β-Ga2O3, clean (010) surface, ordered monolayer of the thiol C6H6S (R-SH → RS* + H*, R = phenyl, H* on a surface anion), grafting density 1.46 molecules/nm², 1 per simulation cell | rev-vdW-DF2 (remark: this kind of calculation missed its lab check) | monolayer thickness (top atom of the uncoated surface to top atom of the molecules, excluding H) 4.1 Å
antiferroelectric lead(II) zirconate, Fe at the Pb position (Fe_{Pb}), site 4g, CN = 4 (O), d_avg = 2.50 Å | r²SCAN | Bader charge on Fe for defect charge state q = +3 1.64 e | Bader charge on Fe for defect charge state q = +2 1.70 e | Bader charge on Fe for defect charge state q = +1 1.51 e | Bader charge on Fe for defect charge state q = 0 1.32 e | Bader charge on Fe for defect charge state q = -1 0.93 e | Bader charge on Fe for defect charge state q = -2 0.57 e
Pt impurity at the Sigma 11 (113) symmetric tilt boundary about [1-10] in fcc Cu, one impurity atom per 0.85 nm² | r²SCAN (remark: not checked against measurements) | solute energy at the fracture surface, left in place after cleavage, relative to substitutional solution in bulk Cu (negative = segregates) 0.16 eV
wurtzite zinc monoxide, Cu at the Zn position adjacent to Si at the Zn position (Cu_{Zn}–Si_{Zn}), charge +2, spin 1/2, about C1 symmetry, nucleus: Zn with 4 O at 1.96 to 2.00 Å, 3.18 Å from the atom with the most spin | PBEsol on HSE06 geometries | ⁶⁷Zn quadrupolar coupling constant C_Q 6.15 MHz | ∫(ρ↑ − ρ↓) dV over the atom's Voronoi cell 0.013 electrons
zincblende gallium monoarsenide, interstitial Rh (Rh_{i}), energetically preferred configuration in each charge state | DD-r²SCAN | relaxation volume in charge state +1 with the Fermi level at the valence band maximum 10.4 Å3 | ΔV_rel (q = +1, E_F = E_C) 28.7 Å3 | strain derivative of the defect formation energy, dE_f/dε, for biaxial tension in the (001) plane, q = +1, E_F at the VBM -56 meV/% | strain coefficient of the formation energy for uniaxial stress along [110], tension positive, charge state q = +1, E_F = VBM -27 meV/%
amorphous In-Ga-Zn oxide (In:Ga:Zn = 3:1:1), In atom (bonded to 6 O; 3.85 Å from the defect) at an O vacancy holding one H (charge +1; as H on metal; the missing O was bonded to 2 In and 2 Zn; nearest metals Zn at 1.7 Å, Zn at 1.8 Å, In at 2.5 Å, In at 2.7 Å and Zn at 3.6 Å) | r²SCAN (remark: not checked against measurements; a learned potential made the glass; without the cell's charged background, about 0.2 eV higher per unit of positive charge; with the core hole its sign may differ) | initial-state indium 1s core-electron binding energy minus its mean value in the film without defects 0.08 eV | defect-induced initial-state shift in the In 1s binding energy of the same atom 0.16 eV
hydroxylated α-Al2O3(0001) termination with 15.3 μ-OH/nm², O atom (in C4H10AlO3; bonded to H, O and Al; donating an H bond to O) of the adsorbed product of the step O-AlEt2* + O3 → O-AlEt(CH2CH2-OOOH)* (earlier: AlEt3 monomer binds at O-H and loses Et as C2H6), adsorbed at a surface density of 0.73 × 10¹⁴ per cm² | r²SCAN+rVV10 (remark: the product may have lower forms) | length of the O–H bond 1.02 Å | O–O bond length 1.45 Å | length of the O–Al bond 2.12 Å | H-bond distance between its own H and the accepting O atom 1.57 Å | height above the topmost non-hydrogen atom of the adsorbate-free surface 2.2 Å
penetration of atomic nitrogen into the scandium-terminated (010) surface of ScSi, axes c < a < b, the most weakly bound atom of an adsorbed layer of 5.2 N atoms/nm² (3 per cell), with the others left on the surface, from its most stable site up to 2.15 Å deep to that 2.15 to 4.3 Å deep | r²SCAN+rVV10 on rescaled rev-vdW-DF2 geometries (remark: not checked against measurements; not the effective barrier, as the route passes a lower minimum that would trap the atom) | saddle-point energy relative to the initial site, ZPE not included 0.69 eV
one H2 molecule on free-standing graphene with a divacancy whose 4 rim atoms each carry one H | HSE06-D3(BJ) on r²SCAN+rVV10 geometries (remark: r2SCAN+rVV10 missed its lab check on the few such cases measured; partly strain, at r2SCAN+rVV10's lattice constant) | ΔE (free gas → permeation TS) 2.62 eV | permeation barrier from the physisorbed state 2.70 eV
(100)-oriented NiO with a clean surface, reaction NiCl2(py)* + 2 H* (on O) → Ni vacancy holding 2 H + NiCl2(py)(g) (py = pyridine) at a top Ni atom (originally bonded to 5 O), 1.38 nm² supercell | ωB97M-V//r²SCAN+rVV10 (remark: not checked against measurements) | E_des of the etch product 3.09 eV
bare rutile GeO2(110), ordered monolayer of the carboxylic acid C11H5F17O2 (R-COOH → RCOO* + H*, R = 1H,1H,2H,2H-perfluorodecyl, H* on a surface anion), grafting density 2.24 molecules/nm², 2 per simulation cell | r²SCAN+rVV10 on rev-vdW-DF2 geometries (remark: not checked against measurements; sensitive to the slab's thickness) | reaction energy per molecule relative to the uncoated surface and gas-phase molecules (negative = favorable) -3.27 eV
β-Ga2O3 (C2/m) containing P_Ga defects at 6.3×10²⁰ cm⁻³ (1.67% of all Ga sites), neutral dopant in a periodic supercell, site coordinated by 4 O, undoped r2SCAN lattice parameters, C_s site symmetry, without SOC | LAK on r²SCAN geometries (remark: not checked against measurements) | calculated undoped host band gap 3.245 eV
reaction Ir(Me-amd)(CO)2* → Ir(CO)2* + Me-amd* on Ir(111) precovered with 6.2 CH3 per nm², 1.61 nm² cell, Me-amd: N,N'-dimethylacetamidinate | harmonic transition-state theory on RPBE//rev-vdW-DF2 (remark: a lower path may have been missed; the saddle is mainly another motion than the bond's breaking; may be too fast, as any rise to the separated fragments isn't counted; the reactant is unbound in this method, so this means little) | decadic logarithm of the forward rate coefficient in s⁻¹ at 200 °C -9.1 | decadic logarithm of the forward rate coefficient in s⁻¹ at 300 °C -5.5 | decadic logarithm of the forward rate coefficient in s⁻¹ at 400 °C -3.0
*CHCHCHCHCHCHO + *O → *CHCHCCHCHCHO + *OH on Rh(100) | r²SCAN+rVV10//rev-vdW-DF2 (remark: not checked against measurements) | reaction energy with each species adsorbed separately -0.32 eV
amorphous In-Zn oxide (In:Zn = 1:2), In atom (bonded to 6 O at 2.14 to 2.24 Å), defect-free, quenched sample 5 | r²SCAN with semicore states (remark: such values missed their lab check, which had only other elements; a learned potential made the glass) | quadrupole coupling constant C_Q of ¹¹⁵In -157 MHz
adsorbed SiCl4 on the mixed Co/Si-terminated (100) surface of CoSi with an ethylcyclopentadienyl (EtCp) precoverage of 1.9 per nm², supercell area of 1.56 nm² | RPBE//rev-vdW-DF2 (remark: the same calculation in rev-vdW-DF2 missed its lab check on clean surfaces) | adsorbate binding energy (negative = attractive) 0.55 eV
clean (110)-oriented InP surface, C atom (bonded to 3 H and Si; one of 3 alike) of intact adsorbed SiMe3Cl, adsorbed at a surface density of 0.68 × 10¹⁴ per cm² | r²SCAN on r²SCAN+rVV10 geometries | C Bader charge (ground state) -0.68 e | Q_Bader of C (final state, incl. core-hole charge) -1.40 e | increase in the adsorbate's Bader electron population with the core hole (an overestimate of the charge transfer) 0.09 | initial-state ΔBE(C 1s) range across like atoms (max − min) 0.11 eV
rutile tin(IV) oxide (P4_2/mnm), Rh at the Sn position (Rh_{Sn}), energetically preferred configuration in each charge state | r²SCAN (remark: the supercell may bias an open shell's anisotropy; not checked against measurements) | dE_f/dε for biaxial strain in the (001) plane, tension positive, q = 0 85 meV/% | strain derivative of the defect formation energy under uniaxial tension along [100], charge state 0 17 meV/%
amorphous In-Ga-Zn-O (In:Ga:Zn = 1:1:2), Zn atom (neighbours O at 1.83, 1.93 and 2.02 Å; nearest metal In at 3.19 Å; 2.32 Å from the defect) at an O vacancy (charge +2; the missing O was bonded to 2 In and 2 Zn; nearest metals Zn at 2.3 Å, In at 2.3 Å, In at 2.3 Å, Zn at 2.8 Å and Zn at 3.2 Å) | LAK ΔSCF on r²SCAN geometries (remark: not checked against measurements; a learned potential made the glass; without the cell's charged background, about 0.2 eV higher per unit of positive charge) | Zn 2p BE shift vs. mean Zn BE of the defect-free film 0.88 eV
tetragonal ruthenia (P4_2/mnm), rutile-type structure, shear on (110) along [001], other stresses relaxed | PBEsol (remark: past the first instability in r2SCAN) | shear stress (true) at 28% applied shear strain 28.9 GPa
the reaction Al(CH3)2Cl* → Al(CH3)2* + Cl* on Al-terminated RuAl(100) precovered with 6.5 CH3 per nm², 1.07 nm² cell | RPBE//rev-vdW-DF2 (remark: an adsorbed state may be short-lived; the saddle has no imaginary mode on a rigid slab; the layer rearranges into a higher form than its reference, and a lower one may exist; the reactant is unbound in this method, so this means little) | E_a from the adsorbed reactant 2.46 eV
amorphous In-Ga-Zn oxide (In:Ga:Zn = 3:2:1), O atom (bonded to 1 In and 2 Ga; to 2 In and 2 Ga without the defect; 2.87 Å from the defect) at an O vacancy with one H 6.8 Å away (charge +1; as H on metal; the missing O was bonded to 2 In, 1 Ga and 1 Zn; the metals nearest to the vacant site are Zn at 1.9 Å, In at 1.9 Å, Ga at 2.3 Å, In at 2.5 Å and In at 3.4 Å) | r²SCAN (remark: such values missed their lab check; a learned potential made the glass; includes a lasting rearrangement of the glass) | nuclear quadrupole coupling constant C_Q of ¹⁷O 4.58 MHz | quadrupole asymmetry parameter η 0.61
bare NiSi (010) substrate (Pnma axes, b < a, c), C atom (bonded to 3 H and C; one of 3 alike) of intact adsorbed tBuNH2, adsorbed at a surface density of 0.89 × 10¹⁴ per cm² | PBEsol ΔSCF on r²SCAN+rVV10 geometries (remark: its lab check passed, but had no case like this; the thin slab distorts; the surface is metastable, as it has a lower form) | C 1s BE (vs. E_F, one-point calibration to experiment) 285.05 eV
reaction Mo(CH2CHCH2)Cp(CO)2* → Mo(CH2CCH2)Cp(CO)2* + H* on Mo(321) precovered with 10.8 O per nm², supercell area of 1.67 nm² | r²SCAN+rVV10//rev-vdW-DF2 (remark: the same calculation in rev-vdW-DF2 missed its lab check on clean surfaces' barriers; the clean surface was searched harder than the layer; it binds differently on the clean surface) | transition-state energy relative to that on the clean surface, both referenced to the gas phase 5.80 eV